We ran PBE+D3(BJ) on Mo4S5Te3 (space group Pm) and found that its heat of formation is -0.69 eV/atom.